[r2SCAN+rVV10] SiO2(101) surface (α-cristobalite) bearing 4.9 OH/nm² as single silanols, reaction O-MoOCl3* + H2O → O-MoOCl2(OH)* + HCl (co-reactant's ligand exchange; following O-H* + MoOCl4 → O-MoOCl3* + HCl; the grafted Mo is bonded to one O of the surface), 1.63 nm² slab cell: difference in zero-point energy between the transition state and the adsorbed state = -0.17 eV, zero-point correction to ETS, with the separated reactants as the zero of energy = -0.04 eV, ΔZPE_ads before reaction = 0.13 eV, ZPE(separated products) − ZPE(separated reactants) = -0.06 eV
[r2SCAN+rVV10] Si(100)(2×1) with two H atoms per dimer (one on each Si), etch step (*Si)2(*SiH)CH + HCl(g) → (*Si)2CH2 + *SiHCl (HCl breaking the C-Si dimer bond; C in place of the reacting Si atom), periodic slab with a lateral area of 1.18 nm²: change in zero-point energy from the adsorbed reactant to the transition state = -0.07 eV, ZPE correction to ETS (referenced to the separated reactants) = -0.04 eV, ZPE correction to E_ads (before reaction) = 0.03 eV, zero-point term in the energy of reaction, referenced to the separated reactants = 0.14 eV
[r2SCAN+rVV10] otherwise H-covered Si(001) with a (2×1) reconstruction, reaction H* + Br* → HBr(g) (recombinative desorption) at the two atoms of one dimer (Si-H and Ge-Br), 2.36 nm² slab cell (remark: the saddle may be that of another motion): ΔZPE‡ = -0.06 eV